Simulation summary

[PET-OMat-S (machine-learned potential)] hexagonal VFeCo6 (P-6m2): volume per atom = 10.8 Å3/atom
[PET-MAD-S 1.6 (machine-learned potential)] trigonal TiAgAl3 (P3m1): volume per atom = 17.8 Å3/atom
[GGA-PBEsol] tetragonal Mn2Mo3Pt2Ni3 (P4/mmm): volume per atom = 13.2 Å3/atom
[r²SCAN] tetragonal YRhP (I4_1md): volume per atom = 18.5 Å3/atom